Calculated properties

With PBEsol, we obtain for orthorhombic Ti3Ga4 [No. 71] a crystallographic density D_x of 6.487 g/cm3, a nearest-neighbor distance averaged over all atoms of 2.548 Å, a unit-cell parameter a of 3.030 Å, a b of 4.066 Å, a length of lattice vector c of 17.56 Å and an average Ti-site bond length (first coordination sphere) of 2.804 Å.

With r2SCAN+rVV10, we obtain for trigonal HfZrMoSe6 [No. 149] a crystallographic density D_x of 6.425 g/cm3, a nearest-neighbor distance averaged over all atoms of 2.622 Å, a unit-cell parameter a of 6.358 Å, a length of lattice vector c of 6.197 Å and an average of the 6 shortest interatomic distances from the Mo site of 2.610 Å.

With PBEsol, we obtain for tetragonal ErPtSb [No. 131] a crystallographic density D_x of 11.22 g/cm3 and a nearest-neighbor distance averaged over all atoms of 2.861 Å.

Calculations on Cr6GaP [Pm-3] with r²SCAN yield a crystallographic density D_x of 7.569 g/cm3, a nearest-neighbor distance averaged over all atoms of 2.249 Å, a unit-cell parameter a of 4.490 Å and an average of the 12 shortest interatomic distances from the Ga site of 2.529 Å.

With PBEsol, we obtain for K2CdCl4 [C2/m] a crystallographic density D_x of 2.958 g/cm3, a nearest-neighbor distance averaged over all atoms of 2.753 Å, a unit-cell parameter a of 12.86 Å, a b of 4.003 Å and an interaxial angle β in the conventional cell of 117.8 °.

Calculations on orthorhombic Hf3TaSiGe [No. 39] with r²SCAN yield a crystallographic density D_x of 12.50 g/cm3, a nearest-neighbor distance averaged over all atoms of 2.697 Å, a unit-cell parameter a of 9.045 Å, a b of 5.213 Å and a length of lattice vector c of 9.210 Å.

Calculations on tetragonal Mn2AgSnS4 [No. 82] with r²SCAN yield a crystallographic density D_x of 4.112 g/cm3, a nearest-neighbor distance averaged over all atoms of 2.442 Å, a unit-cell parameter a of 5.689 Å, a length of lattice vector c of 11.60 Å and an average of the 4 shortest interatomic distances from the S site of 2.482 Å.

With PBEsol, we obtain for CaLaMn4Ge4 [P4/mmm] a crystallographic density D_x of 6.693 g/cm3, a nearest-neighbor distance averaged over all atoms of 2.544 Å, a unit-cell parameter a of 3.959 Å, a length of lattice vector c of 10.91 Å and an average of the 4 shortest interatomic distances from the Mn site of 2.402 Å.

Calculations on orthorhombic RbCuCaS2 [No. 67] with PBEsol yield a crystallographic density D_x of 2.999 g/cm3, a nearest-neighbor distance averaged over all atoms of 2.488 Å, a unit-cell parameter a of 7.272 Å, a b of 14.63 Å, a length of lattice vector c of 5.270 Å and an average of the 4 shortest interatomic distances from the Ca site of 2.732 Å.

With PBEsol, we obtain for tetragonal Mn14RuCo [No. 123] a crystallographic density D_x of 9.155 g/cm3, a nearest-neighbor distance averaged over all atoms of 2.427 Å, a unit-cell parameter a of 4.919 Å, a length of lattice vector c of 6.965 Å and an average of the 12 shortest interatomic distances from the Ru site of 2.494 Å.

With PBEsol, we obtain for orthorhombic Cu3Se2 [No. 63] a crystallographic density D_x of 7.516 g/cm3, a nearest-neighbor distance averaged over all atoms of 2.510 Å, a unit-cell parameter a of 3.617 Å, a b of 12.17 Å, a length of lattice vector c of 6.996 Å and an average Cu-site bond length (first coordination sphere) of 2.660 Å. When Cu3Se2 (umangite, P-421m) is measured, the density is 6.604 g/cm³ (X-ray density).

Calculations on BaCaZn2 [R3m] with r²SCAN yield a crystallographic density D_x of 3.803 g/cm3, a nearest-neighbor distance averaged over all atoms of 2.938 Å and an average of the 6 shortest interatomic distances from the Ca site of 3.122 Å.

With r²SCAN, we obtain for tetragonal Nb4Cd3 [No. 139] a crystallographic density D_x of 8.609 g/cm3, a nearest-neighbor distance averaged over all atoms of 2.849 Å, a unit-cell parameter a of 3.448 Å, a length of lattice vector c of 23.00 Å and an average of the 10 shortest interatomic distances from the Cd site of 3.056 Å.

With PBEsol, we obtain for rhombohedral LiLaSe2 [No. 166] a crystallographic density D_x of 5.065 g/cm3, a nearest-neighbor distance averaged over all atoms of 2.904 Å, a unit-cell parameter a of 4.256 Å, a length of lattice vector c of 19.05 Å and an average of the 6 shortest interatomic distances from the Se site of 2.926 Å.

With r²SCAN, we obtain for hexagonal Mo4AlGeC2 [No. 187] a crystallographic density D_x of 7.936 g/cm3, a nearest-neighbor distance averaged over all atoms of 2.272 Å, a unit-cell parameter a of 3.072 Å, a length of lattice vector c of 12.99 Å and an average of the 3 shortest interatomic distances from the Mo site of 2.120 Å.

With r²SCAN, we obtain for orthorhombic Sc4As3S [No. 65] a crystallographic density D_x of 4.571 g/cm3, a nearest-neighbor distance averaged over all atoms of 2.705 Å, a unit-cell parameter a of 7.658 Å, a b of 10.82 Å, a length of lattice vector c of 3.828 Å and an average of the 6 shortest interatomic distances from the As site of 2.706 Å.